Simulation summary

low-density a-InGaZnO4 (ρ = 4.75 g/cm³), Ga atom (neighbours O at 1.85, 1.88, 1.90 and 1.92 Å; H at 1.91 Å; nearest metal Ga at 3.02 Å; 1.91 Å from the defect) at an O vacancy with one H 4.1 Å away (charge 0; as H on metal; the missing O was bonded to 1 In and 2 Ga; the metals nearest to the vacant site are In at 1.7 Å, Ga at 2.3 Å, Zn at 2.3 Å, Zn at 3.8 Å and Ga at 3.8 Å); HSE06 on r2SCAN geometries (remark: not checked against measurements; a learned potential made the glass; this method's Ga and In couplings were 30 to 70% too small in two measured radicals; the isotropic part lacks core polarization; this form is never the stable one in HSE06); ⁶⁹Ga isotropic HFC constant: 57.0 MHz; principal value of A(⁶⁹Ga) with the smallest magnitude: 53.5 MHz; intermediate-magnitude principal value of the ⁶⁹Ga hyperfine tensor: 53.7 MHz; ⁶⁹Ga hyperfine principal value (largest in magnitude): 63.8 MHz
amorphous indium-gallium oxide (1:2 In:Ga), Ga atom (neighbours O at 1.85, 1.91, 1.99 and 2.07 Å; nearest metal Ga at 2.63 Å; 1.87 Å from the defect) with the most spin in its sphere at an O vacancy holding one H (charge 0; as H on metal; the missing O was bonded to 3 Ga; nearest metals Ga at 1.6 Å, Ga at 1.9 Å, Ga at 2.3 Å, In at 3.3 Å and In at 3.7 Å); HSE06 on r2SCAN geometries (remark: not checked against measurements; a learned potential made the glass; it may ionize in a larger cell; this method's Ga and In couplings were 30 to 70% too small in two measured radicals; the isotropic part lacks core polarization; this form is never the stable one in HSE06); ⁶⁹Ga isotropic HFC constant: 1879 MHz; principal value of A(⁶⁹Ga) with the smallest magnitude: 1822 MHz; intermediate-magnitude principal value of the ⁶⁹Ga hyperfine tensor: 1824 MHz; ⁶⁹Ga hyperfine principal value (largest in magnitude): 1991 MHz
amorphous gallium-zinc oxide (1:5 Ga:Zn), Ga atom (neighbours O at 1.81, 1.82, 1.86 and 1.88 Å; nearest metal Zn at 2.87 Å; 4.73 Å from the defect) at an O vacancy holding one H (charge 0; as H on metal; the missing O was bonded to 1 Ga and 2 Zn; nearest metals Ga at 1.8 Å, Zn at 1.9 Å, Zn at 1.9 Å, Zn at 3.2 Å and Zn at 3.3 Å); DFT (r2SCAN) (remark: not checked against measurements; a learned potential made the glass; it may ionize in a larger cell; this method's Ga and In couplings were 30 to 70% too small in two measured radicals; the isotropic part lacks core polarization; this form is never the stable one in HSE06); ⁶⁹Ga isotropic HFC constant: 48.6 MHz; principal value of A(⁶⁹Ga) with the smallest magnitude: 46.8 MHz; intermediate-magnitude principal value of the ⁶⁹Ga hyperfine tensor: 47.3 MHz; ⁶⁹Ga hyperfine principal value (largest in magnitude): 51.6 MHz
amorphous In-Ga-Zn oxide (In:Ga:Zn = 2:1:2), metal with the most spin at an O vacancy holding one H (charge 0; with one electron trapped on metals); DFT (r2SCAN) (remark: not checked against measurements; a learned potential made the glass; this method's Ga and In couplings were 30 to 70% too small in two measured radicals; the isotropic part lacks core polarization; such forms are almost never the stable ones; most sites may ionize in a larger cell); mean signed A_iso of ⁶⁹Ga over 4 sites where that is Ga: 2586 MHz; minimum ⁶⁹Ga A_iso over 4 sites where that is Ga: 1465 MHz; maximum isotropic ⁶⁹Ga HFC over 4 sites where that is Ga: 3567 MHz; spread (1σ) of the ⁶⁹Ga Fermi contact coupling constant over 4 sites where that is Ga: 887 MHz
amorphous In-Ga-Zn oxide (In:Ga:Zn = 1:3:6), Ga atom (neighbours O at 1.83, 1.86 and 1.92 Å; H at 1.59 Å; nearest metal Zn at 3.02 Å; 1.59 Å from the defect) at an O vacancy holding one H (charge 0; as H on metal; the missing O was bonded to 2 Ga and 2 Zn; nearest metals Ga at 1.8 Å, Ga at 2.1 Å, Zn at 2.5 Å, Zn at 2.9 Å and Zn at 2.9 Å); DFT (r2SCAN) (remark: not checked against measurements; a learned potential made the glass; this method's Ga and In couplings were 30 to 70% too small in two measured radicals; the isotropic part lacks core polarization; this form is never the stable one in HSE06); ⁶⁹Ga isotropic HFC constant: 209 MHz; principal value of A(⁶⁹Ga) with the smallest magnitude: 199 MHz; intermediate-magnitude principal value of the ⁶⁹Ga hyperfine tensor: 200 MHz; ⁶⁹Ga hyperfine principal value (largest in magnitude): 228 MHz
non-crystalline In–Ga–Zn oxide with [In]:[Ga]:[Zn] = 2:3:1, Ga atom (neighbours O at 1.92, 1.93 and 2.04 Å; H at 1.54 Å; nearest metal Ga at 3.15 Å; 1.54 Å from the defect) at an O vacancy with one H 2.3 Å away (charge 0; as H on metal; the missing O was bonded to 2 Ga and 1 Zn; the metals nearest to the vacant site are Ga at 1.6 Å, Zn at 2.6 Å, Ga at 2.9 Å, Zn at 3.4 Å and Ga at 3.4 Å); LAK on r2SCAN geometries (remark: not checked against measurements; a learned potential made the glass; the isotropic part lacks core polarization; this form is never the stable one in HSE06); ⁶⁹Ga isotropic HFC constant: 143 MHz; principal value of A(⁶⁹Ga) with the smallest magnitude: 136 MHz; intermediate-magnitude principal value of the ⁶⁹Ga hyperfine tensor: 137 MHz; ⁶⁹Ga hyperfine principal value (largest in magnitude): 155 MHz
non-crystalline In–Ga–Zn oxide with [In]:[Ga]:[Zn] = 1:1:2, metal with the most spin at an O vacancy (charge +1); LAK on r2SCAN geometries (remark: not checked against measurements; a learned potential made the glass; the isotropic part lacks core polarization; such forms are almost never the stable ones; some sites may ionize in a larger cell; some sites aren't minima in HSE06); mean signed A_iso of ⁶⁹Ga over 18 sites where that is Ga: 1400 MHz; minimum ⁶⁹Ga A_iso over 18 sites where that is Ga: 760 MHz; maximum isotropic ⁶⁹Ga HFC over 18 sites where that is Ga: 2077 MHz; spread (1σ) of the ⁶⁹Ga Fermi contact coupling constant over 18 sites where that is Ga: 433 MHz